Calculated properties

formula & system & functional & remark & thermochemical threshold energy at 0 K [eV] \\
\hline
dissociative ionization of gas-phase SnCl$_{2}$(C$_{2}$H$_{4}$) by electron impact to give SnCl(C$_{2}$H$_{4}$)⁺ + Cl + 2e⁻ & - & r²SCAN-D4//ωB97X-D3(BJ) & not checked against measurements & 10.58 \\
dissociative ionization of gas-phase SeHF by electron impact to give SeH⁺ + F + 2e⁻ & - & PBE0-D3(BJ)//ωB97X-D3(BJ) & not checked against measurements & 12.98 \\
gas-phase ion-pair formation e⁻ + Si(nPr)Cl → SiCl⁻ + nPr⁺ (rearranged) + e⁻ & - & B2GP-PLYP-D3(BJ)//ωB97X-D3(BJ) & not checked against measurements & 8.93 \\
SeOF$_{2}$ + O⁻ channel of DEA to gaseous SeO$_{2}$F$_{2}$ & - & PBE0-D3(BJ)//ωB97X-D3(BJ) & not checked against measurements & 0.73 \\
dissociative electron capture by gaseous GeCl$_{2}$(OH$_{2}$) to form the GeCl$_{2}$⁻ anion and neutral H$_{2}$O & - & B2GP-PLYP-D3(BJ)//ωB97X-D3(BJ) & not checked against measurements & -0.91 \\
ionizing electron–SiO(OH)$_{2}$ collision in the gas phase that yields the SiO(OH) cation, a neutral OH fragment and 2 free electrons & - & B2GP-PLYP-D3(BJ)//ωB97X-D3(BJ) & not checked against measurements & 14.44 \\
electron-impact fragmentation of CF$_{2}$I gas into the cation CF$_{2}$⁺ and the atomic anion I⁻ & - & ωB97M-V//ωB97X-D3(BJ) & not checked against measurements & 9.10 \\
electron-impact ion-pair formation of Pb⁺ and Cl⁻ from gas-phase PbCl & - & B2GP-PLYP-D3(BJ)//ωB97X-D3(BJ) & not checked against measurements & 6.72 \\
gas-phase reaction e + BH$_{2}$(AsH$_{3}$) → AsH$_{3}$⁺ + BH$_{2}$ + 2e & - & PBE0-D3(BJ)//ωB97X-D3(BJ) & not checked against measurements; the neutral has a lower form & 10.94 \\
gas-phase dissociative electron attachment e⁻ + BMe2(OAc) → BMe(OAc)⁻ + CH3 & - & B2GP-PLYP-D3(BJ)//ωB97X-D3(BJ) & not checked against measurements & 2.79 \\
gas-phase ion-pair formation e⁻ + VCl3(NHMe) → VCl2(NHMe)⁺ + Cl⁻ + e⁻ & - & B2GP-PLYP-D3(BJ)//ωB97X-D3(BJ) & not checked against measurements; the double hybrid and the other functionals disagree; spin-contaminated & 7.37 \\
the gas-phase dissociative ionization e⁻ + CF3OCF3 → CF3O + CF3⁺ + 2 e⁻ & parent molecule: bis(trifluoromethyl) ether & PBE0-D3(BJ)//ωB97X-D3(BJ) & - & 13.39 \\
gas-phase dissociative electron attachment e⁻ + AlMe3(C2H4) → AlMe2(C2H4) + CH3⁻ & - & CCSD(T)//ωB97X-D3(BJ) & not checked against measurements & 2.69 \\
gas-phase ion-pair formation e⁻ + GeMe3(dmae) → GeMe3⁻ + dmae⁺ (rearranged) + e⁻ & dmae: 2-dimethylaminoethoxo & PBE0-D3(BJ)//ωB97X-D3(BJ) & not checked against measurements & 7.68 \\
the gas-phase dissociative ionization e⁻ + InMe2(OiPr) → InMe(OiPr)⁺ + CH3 + 2 e⁻ & - & PBE0-D3(BJ)//ωB97X-D3(BJ) & not checked against measurements & 8.86 \\
gas-phase ion-pair formation e⁻ + Ru(CNMe) → Ru⁺ + CNMe⁻ (as loosely held pieces) + e⁻ & CNMe: methyl isocyanide & B2GP-PLYP-D3(BJ)//ωB97X-D3(BJ) & not checked against measurements; an atom's spin-orbit lowering may be too small & 9.32 \\
the gas-phase dissociative electron attachment e⁻ + TeCl2 → TeCl + Cl⁻ & - & r²SCAN-D4//ωB97X-D3(BJ) & not checked against measurements & -1.01 \\
gas-phase ion-pair formation e⁻ + SeCl(OMe) → Se(OMe)⁺ + Cl⁻ + e⁻ & - & r²SCAN-D4//ωB97X-D3(BJ) & not checked against measurements & 7.77 \\
gas-phase dissociative electron attachment e⁻ + InCl2(OEt) → InCl(OEt) + Cl⁻ & - & CCSD(T)//ωB97X-D3(BJ) & not checked against measurements & 0.22 \\
gas-phase dissociative electron attachment e⁻ + HfBr(NMe2)2 → HfBr(NMe2)⁻ + NMe2 & - & r²SCAN-D4//ωB97X-D3(BJ) & not checked against measurements & 3.31 \\
gas-phase dissociative electron attachment e⁻ + Ga(NHMe)3 → Ga(NHMe)2⁻ + NHMe & - & PBE0-D3(BJ)//ωB97X-D3(BJ) & not checked against measurements & 1.87 \\
electron-capture-induced dissociation of vapor-phase Zr(SH) into SH and Zr⁻ & - & B2GP-PLYP-D3(BJ)//ωB97X-D3(BJ) & not checked against measurements; a ground state's spin is unsure; an atom's spin-orbit lowering may be too small; the neutral has a lower form & 3.26 \\
the gas-phase dissociative ionization e⁻ + MgCl(OH) → Mg(OH) + Cl⁺ + 2 e⁻ & - & ωB97M-V//ωB97X-D3(BJ) & not checked against measurements & 17.86 \\
gas-phase dissociative electron attachment e⁻ + CoCp(PH3) → Co(PH3)⁻ (rearranged) + Cp & - & ωB97M-V//ωB97X-D3(BJ) & not checked against measurements & 2.79 \\